Simulation summary

tetragonal LaAg$_{2}$Al$_{2}$ (100) surface (I4/mmm, #139), slab thickness = 9.0 Å by r2SCAN => surface energy per unit area 1.2 J/m2
hexagonal CaAlAsO (P6$_{3}$mc, #186), Al$_{\mathrm{i}}$ (q = 0), supercell size: 32 atoms, reference: pure elements by HSE06 (remark: doubtful: it includes the strain energy of another functional's geometry) => formation energy E$_{f}$ 5.0 eV
Pu2Pt (Pnma) by PBEsol => V/N 23 Å³/atom
trigonal YIrZn (P31m, #157), Gd$_{\mathrm{Y}}$, substituted fraction x = 1/9 by r2SCAN => ΔE$_{sub}$ 0.2 eV
orthorhombic Ir$_{4}$Ag$_{3}$ (Fmmm, #69) by HSE06 => calculated band-gap energy 0.0 eV
orthorhombic V$_{4}$C$_{3}$ (Cmmm, #65) by r2SCAN => density of states N(E) averaged over approximately E$_{F}$ ± 0.4 eV 0.574 states/eV per atom
tetragonal Sc$_{4}$AgCu (110) surface (P4/mmm, #123), slab thickness = 9.1 Å by HISS => density of states N(E) averaged over approximately E$_{F}$ ± 0.2 eV 0.532 states/eV per atom, degree of spin polarisation around E$_{F}$ -1.24 %, maximum atom-resolved spin moment 0.248 μ_B
tetragonal La$_{3}$Co$_{2}$Si$_{2}$N$_{3}$ (100) surface (I4/mmm, #139), slab thickness = 7.5 Å by optPBE-vdW (remark: doubtful: it includes the strain energy of another functional's geometry) => surface energy per unit area 1.6 J/m2